Task: estimate the r2SCAN+rVV10 result for the reaction H2O → OH* + H* (dissociative adsorption) on rutile-TiO2(110), adsorbate-free (1.15 nm² surface cell) (remark: sensitive to the slab's thickness).
Answer: TS distance between the H and O atoms that become bonded 1.21 Å, TS distance between the O and Ti atoms that become bonded 2.01 Å, transition-state interatomic distance of the H–O bond broken in the reaction 1.23 Å and lower bound on the size of the imaginary frequency along the reaction coordinate at the TS 815 cm⁻¹